{"compound": "Co4Pt5Zn", "space_group": "P4/mmm", "method": "WC", "N(E) within ~0.2 eV of E_F [states/eV per atom]": 1.052, "spin polarisation of the electronic states near the Fermi level [%]": -65.80, "highest spin moment of any atom [μ_B]": 1.925}
{"compound": "ordered Mg0.25Cd0.5Hg0.25Te", "space_group": "R3m", "system": "(11-20) surface, 9.2 Å slab", "method": "HISS", "remark": "doubtful: it includes the strain energy of another functional's geometry", "surface energy γ [J/m2]": 0.27}
{"compound": "Sr2MnO3Cl", "space_group": "P4/nmm", "system": "(100) surface, 3.9 Å film", "method": "r2SCAN meta-GGA", "CBM depth below vacuum [eV]": 3.97}
{"compound": "BaMnFeAs2", "space_group": "I-4m2", "system": "neutral As vacancy, 25-atom cell, from the pure elements", "method": "SevenNet-0 (machine-learned potential)", "ΔE_f [eV]": 2.77}
{"compound": "PtNi5", "space_group": "P4/mmm", "system": "(101) surface, 12.5 Å slab", "method": "r2SCAN+rVV10", "surface energy γ [J/m2]": 2.48}
{"compound": "NiGaAlO4", "space_group": "Imma", "system": "In_Ga, 1 in every 4 substituted", "method": "r2SCAN+rVV10", "remark": "not the ground state", "M_tot per cell [μ_B]": 8, "highest spin moment of any atom [μ_B]": 1.659}
{"compound": "YFe2O4", "space_group": "P2/m", "system": "Ni_Fe, 1 in every 8 substituted", "method": "r2SCAN+rVV10", "remark": "doubtful: the moment doesn't fit the electron count, so bands are partly filled on this k-mesh", "M_tot per cell [μ_B]": 3.702, "highest spin moment of any atom [μ_B]": 3.795}
{"compound": "CaLa2CoO6", "space_group": "R-3", "system": "neutral La vacancy, 30-atom cell", "method": "r2SCAN+rVV10", "remark": "doubtful: the run may have ended in a false, metastable or unconverged electronic or spin state", "N(E) within ~0.4 eV of E_F [states/eV per atom]": 0.311, "spin polarisation of the electronic states near the Fermi level [%]": -98.31, "highest spin moment of any atom [μ_B]": 1.450}